1. amorphous indium gallium oxide (2:1 In:Ga) with one O replaced by F, O site with d(O–Ga) = 1.81 Å and d(O–In) = 2.14, 2.28 Å in the defect-free cell: HISS (remark: a learned potential made the glass; not checked against measurements; one site in one model) Fermi level, counted upwards from the conduction band minimum, at which the ion takes two electrons and parts into a neutral O vacancy and a distant ion (charge +1) 0.63 eV
2. luzonite-type Ga0.75Al0.25As, platinum dopant on an aluminum site, ordered alloy: r2SCAN with HSE06 band edges (remark: a lower state may be missing; unreliable, as a larger cell changes the relaxation energy greatly) relaxation energy for hole capture in charge state -1 0.19 eV, mean phonon energy ħω for hole capture at q = -1 19 meV
3. CoSi2 (space group Fm-3m), K migration by the vacancy mechanism, on Si's site, paired with a vacancy of Si, rich limits set by the pure elements or spontaneous vacancies, ignoring other compounds: r2SCAN meta-GGA (remark: this method missed its lab check; an upper bound; diffusion in real samples may be far faster) Ea for diffusion, equilibrium cv, Co-rich 1.25 eV, Ea for diffusion, equilibrium cv, Si-rich 1.86 eV
4. zinc-blende ZnS(110) with 1 ML of H2S (one per surface Zn), one-third dissociated into SH and H, band of the S-H stretch of weakly hydrogen-bonded SH bonded to Si and Zn (one mode per cell) at the reacting site after the step S-H* + SiMe3(NMe2) → S-SiMe3* + HNMe2, cell area 1.2 nm²: GGA-PBEsol (remark: not checked against measurements; the product may have lower forms; rough, from few k-points) total in-plane IR intensity per cell (both components added) 500 km/mol
5. gaseous SnO(OH)2, name: dihydroxooxotin: G0W0@ωB97X-D3(BJ)//ωB97X-D3(BJ) electron binding energy of occupied level 1, numbered downward from the highest with degenerate levels taken together 10.5 eV
6. diamond-cubic germanium, indium–vacancy pair, at the measured lattice, charge -2, spin 1/2, about C2h symmetry, nucleus: Ge with 4 Ge at 2.45 to 2.49 Å, 4.61 Å from the atom with the most spin, mean of 2 alike: HSE06 hybrid DFT (remark: probably depends on the cell's size; sensitive to the k-mesh) local spin population from Voronoi analysis -0.003 electrons, local s-channel spin population (PAW-sphere projection) -0.001 electrons, l = 1 component of the spin population in the atom's PAW sphere -0.001 electrons
7. monoclinic zirconia, gallium dopant on a zirconium site complexed with a silicon dopant on a zirconium site, charge 0, spin 1/2, about C1 symmetry, nucleus: Zr with 7 O at 2.06 to 2.22 Å, 2.22 Å from the atom with the most spin: PBEsol on HSE06 geometries (remark: a lower, rearranged state exists) quadrupolar coupling constant of ⁹¹Zr -46.4 MHz, local spin population from Voronoi analysis -0.009 electrons
8. the gas-phase dissociative electron attachment e⁻ + Ru(vtms)(CO)4 → Ru(CO)4⁻ + SiMe3(vinyl), vtms: vinyltrimethylsilane: r2SCAN-D4//ωB97X-D3(BJ) (remark: not checked against measurements) thermochemical threshold at 0 K -0.83 eV
9. adsorbate-free rutile-type TiO2(110), ordered monolayer of the alcohol C18H38O (R-OH → RO* + H*, R = octadecyl, H* on a surface anion), areal density 5.23 nm⁻², 2-molecule supercell: BEEF-vdW on rev-vdW-DF2 geometries (remark: not checked against measurements; sensitive to the slab's thickness; not every molecule is bonded to the surface; protons moved, so the layer isn't quite the equation's product) grafting energy per molecule from the vapour onto the ungrafted surface (favourable when negative) -1.86 eV
10. decomposition of SiH3N(CH3)2* to SiH2N(CH3)2* + H* over silicon-terminated Mo3Si(110) with preadsorbed fluorine (14.8 atoms/nm²), surface cell area 1.35 nm²: r2SCAN+rVV10//rev-vdW-DF2 (remark: the same calculation in rev-vdW-DF2 missed its lab check on clean surfaces' barriers; the surface itself rearranges; counts from the reactant's rearranged layer; the top may be too high, as its layer is in a higher form than the reactant's; may include a further rebuilding of the surface; the saddle is mainly another motion than the bond's breaking; it binds differently on the clean surface) change in transition-state energy from the clean surface, with both energies relative to the gas 2.42 eV
11. bare (0001) surface of α-Al2O3, ordered monolayer of the carboxylic acid C8H8O2 (R-COOH → RCOO* + H*, R = benzyl, H* on a surface anion), areal density 3.41 nm⁻², 2-molecule supercell: optB88-vdW on rev-vdW-DF2 geometries (remark: not checked against measurements) grafting energy per molecule from the vapour onto the ungrafted surface (favourable when negative) -3.00 eV
12. molybdenite (molybdenum disulfide) (space group P6_3/mmc), fluorine dopant on a sulfur site complexed with a nitrogen dopant on a sulfur site, 2H polytype, at the measured lattice, charge -1, Cs symmetry, local vibrational mode: the highest of 5: r2SCAN meta-GGA isotopic shift in harmonic frequency on replacing the defect's ¹⁴N with ¹⁵N -18.5 1/cm
13. step HCOOH* → CHOH* + O* on p-cymene-precovered Ru(0001) (0.6 p-cymene/nm²), 1.59 nm² cell, cymene: p-cymene: optB88-vdW//rev-vdW-DF2 (remark: the same calculation in rev-vdW-DF2 missed its lab check on clean surfaces' barriers; the clean surface's cell may differ in width) change in transition-state energy from the clean surface, with both energies relative to the gas -0.05 eV
14. bare silicon (001) surface with a 2×1 reconstruction, band of the wag of H bonded to Ge and Si (mixed with the torsion of GeH2 bonded to Ge; one mode per cell) at the reacting site after the step Ge2H6(g) → Ge2H5* + H* (at neighbouring atoms of two dimers in one row (bare Si and bare Ge)), cell area 2.4 nm²: GGA-PBEsol (remark: the product may have lower forms) harmonic frequency 718 1/cm
15. HBr adsorbate on NH2/NH-terminated β-Si3N4(10-10) (4.5 NH2 nm⁻², 4.5 NH nm⁻²), coverage 0.76 per nm², reacted: split into Br (unbound) and H (on N), 1 Br-H bond opened: r2SCAN+rVV10 (remark: not checked against measurements; other products may be lower) adsorption energy with surface reaction, referenced to the gas-phase molecule (exothermic negative) -1.77 eV
16. MoC (space group P-6m2), Cd migration by the interstitial mechanism: optB86b-vdW on r2SCAN geometries (remark: not checked against measurements) migration energy in the (001) plane 1.78 eV, upper limit on the migration energy for diffusion in all three dimensions 3.65 eV, solution energy at the highest saddle point, relative to bulk Cd 13.69 eV, energy of the true interstitial relative to the lowest-energy configuration, in which it occupies a host site 1.61 eV, interstitial migration energy Em along a path that never takes a substitutional site 3.24 eV
17. reaction of the HF2⁻ anion with Zr(OH)F2–OZr(OH)3 (model compound for ZrO2) that cleaves the Zr–O linkage in water, 3 additional explicit waters, etchant concentration 1 mol/L, via initial coordination of the entering group to the metal: ωB97M-V/C-PCM//B3LYP-D4 (remark: this method missed its lab check; the change with temperature is unreliable; the metal has fewer neighbors than in many solids, so may react far more easily than its film; the metal may hold too few waters; ωB97M-V's barriers on metals are below measured ones; forms with a further bridge, which can be much lower, were left out) log10 k (Eyring, per bond, k in s⁻¹, 80 °C, 1 M etchant) 6.4
18. monoclinic HfO2 (space group P21/c), Nb on Hf's site next to interstitial H, net spin 1 μB at charge +1 and 0 μB at charge 0, in a metastable form at charge +1: DD-r2SCAN (remark: a lower electronic state was found; one vibration describes it poorly; such values missed their lab check) HR factor, q = +1, starting at the q = 0 geometry 32, effective vibrational quantum ħΩ at charge +1 along the generalized coordinate Q between charge states +1 and 0 94 meV, HR factor, q = 0, starting at the q = +1 geometry 32, effective vibrational quantum ħΩ at charge 0 along the generalized coordinate Q between charge states +1 and 0 80 meV
19. substitutional C on an O site with added H near the amorphous Al2O3/amorphous InGaZnO4 interface, a-InGaZnO4 side of interface 2, d = 0.1 Å: HISS (remark: one site in one model; includes a wider rearrangement of the stack; an unsure charge correction; its depth differs with its charge; the defect moves or rebonds away from this site; not checked against measurements) binding energy of H relative to a free H atom (positive if bound), charge state +3 before and after binding 3.73 eV
20. one Ga atom on suspended single-layer 1H-MoTe2 containing one Mo vacancy: rev-vdW-DF2 on r2SCAN+rVV10 geometries (remark: the same calculation in r2SCAN+rVV10 missed its lab check; the highest hop lies on one face, not in the crossing) transition-state energy relative to the isolated atom, for passage through the sheet -1.90 eV, transition-state energy for passing through the sheet, relative to an adatom on the pristine sheet -0.66 eV
21. aqueous cleavage of the Si-P bond of SiH2(OH)-PH2 (a cluster model of phosphorus-doped silicon) by HF2⁻ with NH4⁺, associative mechanism, 3 additional explicit waters, preformed etchant complex at 1 mol/L: LC-ωPBE-D3(BJ)/SMD//B3LYP-D4 (remark: this method missed its lab check) G(reactant complex) − G(separated reactants) at 25 °C 22.4 kJ/mol, ΔG‡(TS1) relative to separated reactants (Si–F formation + 2 H transfers, 25 °C) 54.6 kJ/mol, ΔGIM relative to the sum of the isolated reactants (adduct intermediate, T = 25 °C) 39.1 kJ/mol, relative Gibbs energy of TS2 at 25 °C (Si-P cleavage and 2 H transfers, separated reactants set to zero) 55.2 kJ/mol, Gibbs energy ΔG of the post-reactive complex relative to the reactants at infinite separation (25 °C) -67.4 kJ/mol
22. amorphous Ga-Zn oxide (Ga:Zn = 1:5), Zn atom (bonded to 4 O; 2.46 Å from the defect) at interstitial H (charge +1; as a hydroxyl; nearest metals Zn at 2.3 Å, Zn at 2.3 Å, Zn at 2.5 Å, Zn at 2.6 Å and Zn at 2.6 Å): r2SCAN meta-GGA (remark: not checked against measurements; a learned potential made the glass; without the cell's charged background, about 0.2 eV higher per unit of positive charge; with the core hole its sign may differ) Zn 1s binding energy shift in the initial-state approximation, relative to the Zn mean in the pristine film 0.28 eV, initial-state chemical shift of the Zn 1s XPS binding energy from the same atom's defect-free value 0.24 eV
23. hydroxylated (0001) surface of hexagonal La2O3 with 10.0 OH groups per nm², O atom (in AlClHO; bonded to H and Al; accepting an H bond from O) of the adsorbed product of the step O-AlCl2* + H2O → O-AlCl(OH)* + HCl (earlier: AlCl3 monomer binds at O-H and loses Cl as HCl), adsorption density 0.83 nm⁻²: HSE06 ΔSCF on r2SCAN+rVV10 geometries (remark: its lab check passed, but had no case like this; one of several forms of this termination; the surface is metastable, as it has a lower form; the product may have lower forms; a little less sure, as it converged slowly) binding energy Eb of the oxygen 1s level with respect to the vacuum level of the surface without adsorbates (calibrated to one measured line) 535.58 eV
24. beta-Ga2O3 (space group C2/m), Pb on Ga's site, on the Ga site with 6 O neighbours at a mean 2.00 Å, net spin 1 μB at charge 0 and 0 μB at charge -1: HSE06 hybrid DFT (remark: one charge is never the lowest (negative U); the host also self-traps holes; such energies were too low in their lab check) vertical PL energy, valence band hole captured by the defect at q = -1 2.26 eV